Simulation summary

| Compound | System | Method | Remark | Result |
|---|---|---|---|---|
| low-cristobalite SiO₂(101) (single-silanol coverage: 4.9 nm⁻²) | band of the torsion of OH bonded to Si (one mode per cell) at the reacting site before the step Si-O-H* + HfCl4 → Si-O-HfCl3* + HCl (earlier: SiCl4 binds at O-H and loses Cl as HCl, then H2O replaces the grafted group's Cl with OH, releasing HCl (three times)), supercell cross-section 1.6 nm² | PBEsol | not checked against measurements; less sure, as it couples to atoms that were held; rough, from few k-points | IR intensity per cell summed over both in-plane directions 71 km/mol |
| adsorbate-free Mo(110) | band of the rock of CH3 bonded to C (mixed with the twist of CH2 bonded to C and Zn; the highest in wavenumber of 5 such; one mode per cell) at the reacting site after the step ZnEt2 → ZnEt* + Et*, supercell cross-section 1.1 nm² | PBEsol | not checked against measurements; the product may have lower forms | infrared intensity per cell for polarization perpendicular to the surface 0.0 km/mol |
| β-Si3N4(0001) with 6.0 NH2 and 6.0 NH per nm² | band of the torsion of NH2 bonded to Hf (mixed with the wag of NH2 bonded to Hf; one mode per cell) at the reacting site before the step N-HfCl(NH2)2* + NH3 → N-Hf(NH2)3* + HCl (earlier: HfCl4 binds at N-H and loses Cl as HCl, then NH3 replaces the grafted group's Cl with NH2, releasing HCl (twice)), 1.5 nm² cell | r2SCAN+rVV10 | not checked against measurements; less sure, as it couples to atoms that were held | infrared intensity per cell for polarization perpendicular to the surface 22 km/mol |
| (001) face of silicon (2×1 structure, rest of the surface covered with H) | band of the rock of GeH3 bonded to Ge (mixed with the rock of GeH3 bonded to Si; 2 modes per cell) at the reacting site after the step Ge2H6(g) → GeH3* + GeH3* (at the two atoms of one dimer (bare Si and bare Ge)), supercell cross-section 2.4 nm² | PBEsol | not checked against measurements; the product may have lower forms; rough, from few k-points | IR intensity per cell summed over both in-plane directions 11 km/mol |
| pristine Ge(001)(2×1) | band of the wag of SiH2 bonded to C and Ge (mixed with the rock of CH3 bonded to Si; Si-C stretch of CH3 bonded to Si; one mode per cell) at the reacting site after the step SiH3CH3(g) → SiH2CH3* + H* (at the two atoms of one dimer (bare Ge and bare Ge)), supercell cross-section 2.6 nm² | rev-vdW-DF2 | not checked against measurements; the product may have lower forms | infrared intensity per cell for polarization perpendicular to the surface 8.6 km/mol |
| adsorbate-free Ru(0001) | band of the bend of CH bonded to two C and Ru (the 3rd highest in wavenumber of 7 such; 2 modes per cell) at the reacting site after the step RuCp2 → Ru(C5H5)* + C5H5*, supercell cross-section 1.0 nm² | rev-vdW-DF2 | not checked against measurements; the product may have lower forms | infrared intensity per cell for polarization perpendicular to the surface 0.0 km/mol |
| hydroxylated α-Al₂O₃(0001) with a bridging OH density of 15.3 nm⁻² | band of the O-H stretch of hydrogen-bonded OH bonded to two Al and Hf (one mode per cell) at the reacting site after the step O-H* + O-Hf(OH)3* → (O)2Hf(OH)2* + H2O (earlier: HfCl4 binds at O-H and loses Cl as HCl, then H2O replaces the grafted group's Cl with OH, releasing HCl (three times)), supercell cross-section 1.4 nm² | rev-vdW-DF2 | not checked against measurements; the product may have lower forms | infrared intensity per cell for polarization perpendicular to the surface 1.3 km/mol |
| hydroxylated (1̄11) face of monoclinic-phase HfO₂ with singly coordinated OH at 2.3 nm⁻² and bridging OH at 2.3 nm⁻² | band of the bend of OH bonded to two Hf (the 2nd highest in wavenumber of 4 such; one mode per cell) at the reacting site after the step O-H* + Si(nPr)Cl3 → O-Si(nPr)Cl2* + HCl, supercell cross-section 1.3 nm² | r2SCAN+rVV10 | not checked against measurements; the product may have lower forms | infrared intensity per cell for polarization perpendicular to the surface 0.9 km/mol |
| clean Si₀.₂₅Ge₀.₇₅(001) with the 2×1 reconstruction | band of the bend of SiH bonded to two Ge and Si (2 modes per cell) at the reacting site after the step SiH2Cl2(g) → SiHCl2* + H* (at the two atoms of one dimer (bare Si and bare Si)), supercell cross-section 2.5 nm² | PBEsol | not checked against measurements; the product may have lower forms | infrared intensity per cell for polarization perpendicular to the surface 0.9 km/mol |
| Ir(111) surface with a (2×2) overlayer of O in fcc hollows at 0.25 ML coverage | band of the umbrella of CH3 bonded to Pt (the higher in wavenumber of 2 such; one mode per cell) at the reacting site after the step Pt(MeCp)Me3 → C9H15Pt* + H* (Pt(MeCp)Me3 dissociates at a C-H bond of the ring's methyl), supercell cross-section 1.0 nm² | PBEsol | not checked against measurements; the product may have lower forms | infrared intensity per cell for polarization perpendicular to the surface 23 km/mol |
| amorphous InGaZnO4 with 6.9 OH per nm² | band of the O-H stretch of hydrogen-bonded OH bonded to Hf and In (one mode per cell) at the reacting site before the step O-HfCl3* + H2O → O-HfCl2(OH)* + HCl (earlier: HfCl4 binds at O-H and loses Cl as HCl), 1.2 nm² cell | PBEsol | not checked against measurements; one small patch, and a learned potential made the glass; other bonds also changed, which the equation doesn't show | infrared intensity per cell for polarization perpendicular to the surface 480 km/mol |
| pristine GaAs(110) | band of the symmetric C-H stretch of CH3 bonded to N (2 modes per cell) at the reacting site after the step SiMe3(NMe2) → SiMe3* + NMe2*, supercell cross-section 1.4 nm² | r2SCAN+rVV10 | not checked against measurements; the product may have lower forms | infrared intensity per cell for polarization perpendicular to the surface 26 km/mol |
| hydroxylated hexagonal La₂O₃(0001) at a coverage of 10.0 OH per nm² | band of the bend of OH bonded to three La (the 3rd highest in wavenumber of 4 such; 3 modes per cell) at the reacting site after the step O-H* + O-HfCl3* → (O)2HfCl2* + HCl (earlier: HfCl4 binds at O-H and loses Cl as HCl), supercell cross-section 1.2 nm² | r2SCAN+rVV10 | not checked against measurements; one of several forms of this termination; the product may have lower forms; less sure, as it couples to atoms that were held | infrared intensity per cell for polarization perpendicular to the surface 0.7 km/mol |
| pristine GaN(101̄0) | band of the antisymmetric Ga-N stretch of N bonded to three Ga and Hf (mixed with the motion of the slab's own bonds; Ga-N stretch of N bonded to three Ga and Hf; the 2nd highest in wavenumber of 3 such; 2 modes per cell) at the reacting site after the step HfCl4 → HfCl3* + Cl*, supercell cross-section 1.0 nm² | PBEsol | not checked against measurements; the product may have lower forms; rough, from few k-points | IR intensity per cell summed over both in-plane directions 1800 km/mol |
| AlN(10-10), with one NH2 on each top Al and one H on each top N | band of the antisymmetric Mo-O stretch of O bonded to Mo (mixed with the twist of NH2 bonded to Al and Mo; one mode per cell) at the reacting site after the step N-H* + MoO2Cl2 → N-MoO2Cl* + HCl, 0.9 nm² cell | rev-vdW-DF2 | not checked against measurements; the product may have lower forms | infrared intensity per cell for polarization perpendicular to the surface 19 km/mol |
| adsorbate-free Al(111) | band of the symmetric Si-C stretch of CH3 bonded to Si (one mode per cell) at the reacting site after the step SiMe3* → SiMe2* + Me* (earlier: SiMe3(NMe2) dissociates at its bond to NMe2), supercell cross-section 1.1 nm² | rev-vdW-DF2 | not checked against measurements; the product may have lower forms | infrared intensity per cell for polarization perpendicular to the surface 9.7 km/mol |